Calculated properties

Q: What does DFT-r2SCAN give for rhombohedral Mg2O6SrTe (R-3)?
A: The frequency of the lowest Γ-point optical mode (negative values denote imaginary frequencies) is 103.1 cm⁻¹, the mean clamped-ion dielectric constant is 3.193, the direction-averaged n(0) is 1.787 and the optical birefringence (extraordinary minus ordinary) is 0.050.

Task: estimate the DFT-PBEsol result for rhombohedral Cd5SSe3Te (R3m) (at 2 gigapascals) (remark: without LO-TO splitting).
Answer: top zone-centre optical mode 286 cm⁻¹

Task: estimate the DFT-HSE06 result for hexagonal Cu2Ga3Sc (P6/mmm).
Answer: enthalpy of formation -0.32 eV per atom

Task: estimate the GW (G0W0@PBEsol) result for hexagonal CaNaP (P-62m).
Answer: calculated E_gap 2.32 eV

Q: What does DFT-HSE06 give for CaZnP (C2/m) (+2% uniaxial strain along [010])?
A: The calculated minimum direct band gap is 1.234 eV, the energy difference ΔE with respect to the unstrained lattice is 2.053 meV atom⁻¹ and the tension-positive uniaxial stress is 1.496 GPa.

Q: What does WC+SOC give for tetragonal AuMgZn2 (I4/mmm)?
A: The D(E) averaged from about 0.2 eV below to about 0.2 eV above EF is 0.213 states/eV per atom and the mean magnitude of the group velocity on the Fermi surface is 10.26 10⁵ m/s.

Task: estimate the DFT (LDA) result for monoclinic Al2As2GaInSb2 (Pm) ((010) plane strained biaxially by -1.5%) (remark: doubtful: the gap is so narrow that the bands may be crossed or inverted).
Answer: calculated E_gap 0.12 eV

Task: estimate the DFT-r2SCAN result for rhombohedral V4W (R-3m) (at 12 gigapascals).
Answer: D(E) averaged from about 0.2 eV below to about 0.2 eV above EF 1.323 states/eV per atom

Task: estimate the DFT (LDA) result for Ba4SrO5 (I4/m) (remark: doubtful).
Answer: CBM effective mass 0.51 m_e

Task: estimate the DFT-HSE06 result for TaRu2Al (I-4m2).
Answer: volume per atom 14.5 Å^3/atom

Q: What does WC give for cubic F6GaTa (Fm-3m)?
A: The volume per atom is 22.1 Å^3/atom.

Q: What does DFT-PBEsol give for Cs2ThBr5I (I4mm) (-0.8% uniaxial strain along [100])?
A: The energy difference ΔE with respect to the unstrained lattice is 0.112 meV atom⁻¹ and the tension-positive uniaxial stress is -0.115 GPa.